formula, system, functional, remark, core-level N 1s binding-energy shift (relative to N bonded to 3 H in gaseous NH3) [eV]
hydroxyl-covered monoclinic HfO₂(1̄11) with OH densities of 2.3 nm⁻² (terminal) and 2.3 nm⁻² (bridging), "N atom (bonded to H, and to O and 2 Hf of the surface) of intact adsorbed NH, 0.76 nm⁻² coverage", PBEsol ΔSCF on r2SCAN+rVV10 geometries, not checked against measurements, -0.99